Computed values

RhCuAl4(100) slab (I422), slab thickness = 12.0 Å / GGA-PBEsol / work function Φ 4.28 eV
IrCoSi2(001) slab (P21), slab thickness = 18.5 Å / GGA-PBE / work function Φ 4.60 eV